Computed values

Cu<sub>3</sub>TlSe<sub>2</sub> (#12) was studied in r2SCAN+rVV10, where its mean atomic volume equals 19 Å³ per atom.
Ta<sub>2</sub>NaKO<sub>6</sub> (#225) was studied in r2SCAN, where its ρ equals 6.91 g/cm³, its energy relative to the most stable decomposition products equals 14 meV atom⁻¹ and its cohesive energy (E<sub>coh</sub>) equals 6.39 eV/atom.
LaZnSiH (P4/nmm) was studied in HSE06, where its mean atomic volume equals 17 Å³ per atom.
Within r2SCAN, harmonic, H-phase AlTi<sub>2</sub>C (element: Al) is found to have a lowest zone-center optical phonon frequency from r2SCAN (imaginary modes shown as negative) of 99 cm⁻¹, a highest Γ-point phonon frequency without LO-TO splitting (r2SCAN) of 651 cm⁻¹, a softest cell-doubling zone-boundary phonon in r2SCAN (imaginary frequencies given as negative) of 63 cm⁻¹, a most negative vibrational frequency with the r2SCAN meta-GGA (0 if all frequencies are real) of 0 cm⁻¹, an upper limit of the r2SCAN phonon spectrum of 687 cm⁻¹ and an average phonon frequency (r2SCAN) of 353 cm⁻¹.
Within G0W0 from r2SCAN, Ga<sub>2</sub>Pt<sub>2</sub>Ge (#164) is found to have a G0W0 electron lifetime at 2 eV of 8.8 fs, a λ<sub>IMFP</sub> of electrons at an energy of 2 eV (G0W0) of 9.8 nm, a λ<sub>IMFP</sub> of electrons at an energy of 5 eV (G0W0) of 2.5 nm, a G0W0 hole lifetime at 2 eV of 15.2 fs and a hole λ<sub>inel</sub> (2 eV, G₀W₀) of 8.9 nm.
Within Boltzmann equation in r2SCAN+rVV10, with Cs's mass set to 10, VTaCu<sub>2</sub>Ag<sub>2</sub>Cs<sub>2</sub>Te<sub>8</sub> (#3) (temperature: 300, mass of: Cs, mass: 10.0) is found to have a Tr(κ<sub>ph</sub>)/3 at room temperature from the phonon Boltzmann equation at the r2SCAN level, with one atomic species assigned a different mass of 1.19 W/(m·K), a largest eigenvalue of κ<sub>lat</sub> (r2SCAN, phonon BTE, T = 300 K, one element's mass altered) of 1.69 W/(m·K), a r2SCAN BTE phonon thermal conductivity κ<sub>ph</sub> in the direction of poorest heat conduction at room temperature, with one element assigned a different mass of 0.41 W/(m·K), a lattice thermal conductivity anisotropy κ<sub>max</sub>/κ<sub>min</sub> at room temperature with one element's mass changed (BTE, r2SCAN) of 4.16, a r2SCAN BTE isotope-pure κ<sub>ph</sub> at room temperature, averaged over directions, with one element assigned a different mass of 1.20 W/(m·K) and an average phonon linewidth-to-frequency ratio at room temperature from the r2SCAN Boltzmann transport equation with the mass of one element modified of 3.10 %.
TiCsBO<sub>4</sub> (#216) was studied in r2SCAN, where its ρ equals 3.86 g/cm³, its energy relative to the most stable decomposition products equals 42 meV atom⁻¹ and its cohesive energy (E<sub>coh</sub>) equals 6.08 eV/atom.
HgAsP (#92) was studied in r2SCAN+rVV10, where its ρ equals 6.91 g/cm³, its energy relative to the most stable decomposition products equals 44 meV atom⁻¹ and its cohesive energy (E<sub>coh</sub>) equals 2.41 eV/atom.
The (103) surface of FeNi2 (I4/mmm) was studied in r2SCAN, where its E<sub>vac</sub> − E<sub>F</sub> equals 4.9 eV.
Within PBEsol, ZnMgO<sub>2</sub> (#156) is found to have a mean atomic volume of 12 Å³ per atom.
Within r2SCAN+rVV10, As<sub>2</sub>S<sub>3</sub> (#185) is found to have a shear elastic modulus of 11 GPa and a Young's modulus (Y) of 26 GPa. Experimentally, As2S3 (amorphous) has a shear modulus of 6 GPa and a Young's modulus of 15.861 GPa.
Zn2InPS2 (Imm2) (temperature: 300) was studied in r2SCAN+rVV10, where its phonon thermal conductivity κ<sub>ph</sub> in the direction where it is highest, from the Boltzmann equation with r2SCAN at room temperature equals 22.79 W/(m·K), its directionally averaged lattice thermal conductivity κ<sub>l</sub> at room temperature for a monoisotopic composition (Peierls–Boltzmann equation, r2SCAN) equals 22.24 W/(m·K), its four-phonon (4ph) share of scattering among the phonons responsible for heat transport at room temperature from the Peierls–Boltzmann equation in r2SCAN equals 18.0 %, its Λ at κ<sub>cum</sub>/κ<sub>L</sub> = 0.5 (r2SCAN phonon BTE, 300 K) equals 330.7 nm, its lattice thermal conductivity κ<sub>a</sub> at room temperature from r2SCAN BTE calculations equals 21.69 W/(m·K) and its phonon thermal conductivity along b at room temperature from r²SCAN Boltzmann transport calculations equals 22.79 W/(m·K).
Within r2SCAN, the (101) surface of Cs4Rb2Ti2O7 (P21/c) is found to have an ionization potential (IP) of 3.1 eV.
Within an independent-particle absorption spectrum (r2SCAN, shifted to HSE06's gap), ThW6S8 (R-3) is found to have an independent-particle birefringence Δn in the long-wavelength limit of 0.265, a spread of the absorption onset energy E<sub>onset</sub> between polarisations of 0.00 eV, an index of refraction n(λ → ∞) at the independent-particle level of 3.89, an independent-particle electronic dielectric constant of 15.14, a theoretical maximum solar cell efficiency for a film 100 nm thick of 26.8 % and a computed offset of the absorption edge above E<sub>g</sub> of 0.14 eV.
The (310) surface of alpha-Ta5Si3 (I4/mcm) was studied in r2SCAN, where its surface energy σ equals 2.7 J/m².
Within r2SCAN+rVV10, a (001)-oriented surface of Ga<sub>16</sub>Au<sub>9</sub>Cs (#123) is found to have an E<sub>vac</sub> − E<sub>F</sub> of 1.5 eV.